the gas-phase reaction Rh(acac)(C2H4)2 → Rh(acac)(C2H4) + C2H4 (acac: acetylacetonato) was studied in PBE0-D3(BJ), where its initial-state Rh-C bond length for the ligand that is lost equals 2.101 Å, its total Mayer-Wiberg bond order to the leaving ligand equals 1.10, its q_Bader(LG), reactant (LG = leaving group) equals -0.05 e and its D_e to unrelaxed fragments equals 229 kJ/mol.
Within PBE0-D3(BJ), the gas-phase reaction Rh(EtCp)(CO)2 → Rh(EtCp)(CO) + CO is found to have an initial-state Rh-C bond length for the ligand that is lost of 1.848 Å, a total Mayer-Wiberg bond order to the leaving ligand of 1.02, a relaxed bond force constant k_relaxed for the bond that dissociates of 333 N/m, a q_Bader(LG), reactant (LG = leaving group) of -0.15 e and a D_e to unrelaxed fragments of 254 kJ/mol.
the gas-phase reaction RhCp(CO)(PF3) → RhCp(PF3) + CO was studied in PBE0-D3(BJ), where its initial-state Rh-C bond length for the ligand that is lost equals 1.845 Å, its total Mayer-Wiberg bond order to the leaving ligand equals 1.04, its relaxed bond force constant k_relaxed for the bond that dissociates equals 343 N/m, its q_Bader(LG), reactant (LG = leaving group) equals -0.15 e and its D_e to unrelaxed fragments equals 265 kJ/mol.